Compound & Symmetry & System & Functional & Remark & Result \\
\hline
CH$_{2}$NH* ⟶ CH$_{2}$N* + H* at the Ni-terminated (100) facet of δ-phase Ni$_{2}$Si (lattice constants b < a < c) & - & - & rev-vdW-DF2 & - & nitrogen-hydrogen distance in the activated complex (bond being broken) 1.47 Å; ν$_{imag}$ of the transition state (magnitude, slab frozen) 1034 1/cm; transition-state net Bader charge of the adsorbate -0.79 e; ZPE difference between transition state and initial state -0.18 eV \\
ethanol adsorbed on clean Mo(110) & - & not dissociated, surface concentration 0.89E14 cm-2 & vdW-DF2 & - & shortest interfacial O-Mo bond, adsorbate O to substrate Mo 2.50 Å \\
CoSi$_{2}$(111) (bare, Si-Co-Si termination) & - & C atom (bonded to 3 H and C; one of 6 alike) of intact adsorbed SiH2(NHtBu)2, surface coverage 0.91 nm⁻² & PBEsol ΔSCF on r2SCAN+rVV10 geometries & not checked against measurements; at best metastable, as a reacted form is lower & core-level C 1s binding-energy shift (relative to C bonded to 3 H and C in gaseous SiH2(NHtBu)2, after adding the adsorbate-free surface's work function) -0.47 eV \\
amorphous In-Ga-O with In:Ga = 3:1 & - & O atom (neighbours Ga at 1.86 Å (which has 4 O), Ga at 1.88 Å (4 O), In at 2.43 Å (6 O)), sample 2, generated by quenching, no defect introduced, smeared by 1 eV, energy axis anchored to the peak position measured for ZnO & r2SCAN with half a core hole & such values missed their lab check; a learned potential made the glass & E$_{onset}$ (O K-edge, σ = 0.25 Mb) 531.89 eV; center of mass of the O K-edge XAS spectrum between 528 and 548 eV 538.57 eV; O K-edge XAS peak position (1st of 2 peaks) 534.7 eV; E$_{peak}$ (O K-edge XAS, 2nd of 2 peaks) 538.8 eV \\
amorphous phase of In-Ga-Zn-O with 3:1:2 cation stoichiometry & - & Zn atom (bonded to 4 O; 3.01 Å from the defect) at interstitial H (charge -1; as H on metal; nearest metals Zn at 1.7 Å, In at 1.9 Å, In at 2.8 Å, Zn at 3.0 Å and Zn at 3.2 Å) & HSE06 on r2SCAN geometries & such values missed their lab check; a learned potential made the glass; usually not the lowest form at this charge; includes a lasting rearrangement of the glass & ⁶⁷Zn NMR quadrupolar coupling parameter C_Q -14.5 MHz \\
gas-phase reaction SiH3(NSi2H6) → SiH2 + disilazane & - & NSi2H6: disilylamido & PBE0-D3(BJ) & - & size of the imaginary frequency along the reaction coordinate at the transition state 1524 1/cm; internuclear distance of the partially broken Si-H bond in the activated complex 1.606 Å; internuclear distance of the partially broken Si-N bond in the activated complex 1.953 Å; forming N-H bond length in the transition state 1.346 Å \\
(100)-oriented Si$_{0.5}$Ge$_{0.5}$ with every surface dimer passivated as Si–OH and Ge–H, on alternate sides of the dimer row & - & etch step (*Ge)(*GeH)(*Si)Si(OH) + HF(g) + HF(g) → (*Ge)(*GeH)SiF(OH) + *SiH + HF(g) (HF breaking the Si-Si back bond, with a second HF as the proton's relay), Si site with initial bond lengths Si–O 1.66 Å, Si–Si 2.36 Å, Si–Ge 2.40 and 2.47 Å, cleavage of the 2.36 Å bond, 1.22 nm² surface cell & rev-vdW-DF2//r2SCAN+rVV10 & not checked against measurements; a better way to the gas may need less; one random arrangement of the alloy & desorption energy E$_{des}$ of the volatile product 0.45 eV \\
amorphous phase of In-Ga-Zn-O with 1:1:4 cation stoichiometry & - & O atom (bonded to 1 Ga and 3 Zn; 2.90 Å from the defect) at an O vacancy holding one H (charge -1; as H on metal; the missing O was bonded to 4 Zn; nearest metals Zn at 1.9 Å, Zn at 2.1 Å, Zn at 2.1 Å, Zn at 2.8 Å and Zn at 3.0 Å) & r2SCAN & such values missed their lab check; a learned potential made the glass; it may ionize in a larger cell; metals trap two of the electrons, and in HSE06 such forms are almost never as stable as charge +1 & ¹⁷O quadrupole coupling constant (C_Q) 2.30 MHz; asymmetry η$_{Q}$ of the quadrupole coupling tensor 0.77 \\
amorphous SiO2 with 4.1 OH per nm² & - & etch step (*O)2SiF2 + HF(g) + NH3(g) → (*O)SiF3 + *OH + NH3(g) (HF breaking the Si-O back bond, with NH3 as the proton's relay; once the site has reacted with 1 HF), at a site where one Si atom starts bonded to F at 1.57, F at 1.58, O at 1.59, O at 1.61 Å, 1.45 nm² cell & ωB97M-V//r2SCAN+rVV10 & not checked against measurements; one patch of a glass that a learned potential made; one site of one small amorphous model; the surface is metastable, as it has a lower form & co-adsorption energy of both molecules before reaction (negative if bound) -1.63 eV; reaction energy at infinite separation of both reactants and products -0.60 eV; reaction energy from the separated reactants to the adsorbed products, before desorption -1.15 eV; desorption energy of the product molecule 0.55 eV \\
aluminium nitride & P6$_{3}$mc & B4 structure, biaxial tension with ε$_{xx}$ = ε$_{yy}$ and σ$_{zz}$ = 0, z ⊥ (10-10) & HSE06 on r2SCAN geometries & not checked against measurements & theoretical biaxial strength estimated at the peak-stress strain from r2SCAN 40.7 GPa \\
Si-Si bond cleavage in Si(OH)$_{3}$-SiH$_{3}$ (a cluster model of silicon) by F⁻ in aqueous solution & - & microsolvated by 3 extra waters, 1 mol/L etchant, associative route & LC-ωPBE-D3(BJ)/SMD//B3LYP-D4 & this method missed its lab check & G(reactant complex) − G(separated reactants) at 25 °C 16.0 kJ/mol; G(TS1) − G(separated reactants) for Si–F formation at 25 °C 50.2 kJ/mol; free-energy difference at 25 °C (first intermediate, an adduct, minus separated reactants) 37.7 kJ/mol; relative Gibbs energy of TS2 (Si-Si cleavage, 25 °C, separated reactants = 0) 71.0 kJ/mol; second-intermediate free energy referenced to the free reactants (bond broken, entering group bonded to the centre, 25 °C) 44.5 kJ/mol; ΔG(separated reactants → H-transfer TS3) at 25 °C 43.8 kJ/mol \\
free pair of neutral niobium and bismuth atoms & - & lowest state found, referenced to the free atoms & scalar-relativistic r2SCAN & not checked against measurements; lacks spin-orbit coupling, which matters here & energy relative to the separated atoms at R = 1.8 Å 10.96 eV; energy relative to the separated atoms at R = 2 Å 3.322 eV; energy relative to the separated atoms at R = 2.2 Å -0.403 eV; energy relative to the separated atoms at R = 2.4 Å -1.797 eV \\
amorphous phase of Rh$_{65}$B$_{35}$ & - & quenched from the melt & LDA on PBEsol geometries & not fully relaxed; a learned potential made the glass & electronic DOS N(ε$_{F}$) per atom 0.82 states/(eV atom) \\
RhI_ads → Rh_ads + I_ads on the (111) surface of rhodium & - & - & harmonic transition-state theory on optB88-vdW//rev-vdW-DF2 & the same calculation in rev-vdW-DF2 missed its lab check on barriers & log10 of the forward rate constant in s⁻¹ at 200 °C 10.6; log10 of the forward rate constant in s⁻¹ at 300 °C 10.9; log10 of the forward rate constant in s⁻¹ at 400 °C 11.1; log10 of the reverse reaction rate per site in s⁻¹ at unit coverages and 300 °C 11.3 \\
anatase TiO$_{2}$:Nd (2 Nd replacing Ti, 1 O vacancy, 12-formula-unit cell) & - & most stable arrangement identified, cell fully relaxed at 0 GPa & HSE06 on r2SCAN+rVV10 geometries & the same calculation in r2SCAN+rVV10 missed its lab check; the rutile cell is partly reconstructed; the rutile cell can't hold a distortion that may lower it; the anatase cell is partly reconstructed; these methods wrongly put other TiO2 phases below rutile & energy difference ΔE relative to the rutile structure -115.6 meV per formula unit \\
an adatom of K on free-standing monolayer 1T-HfS2 & - & - & HSE06 & a carrier spreads over the cell; such sites, shapes and spins missed their lab check & total spin magnetization for charge state 0 1 μ_B; separation between the K atom and its closest neighbour, S, for q = 0 3.12 Å; height of the K atom above the outermost atomic plane (q = 0) 2.32 Å; Q$_{B}$(K) at q = 0 0.90 e \\